{"compound": "B2 Ta1", "space_group": "P6/mmm", "system": "iron replacing tantalum (FeTa)", "method": "DFT-r2SCAN", "partial charge on iron from Bader analysis [e]": 0.52, "local magnetic moment on Fe [Bohr magnetons]": 1.70, "trace of the relaxation volume tensor [Å³]": -1.0, "closest Fe-B contact [Å]": 2.07}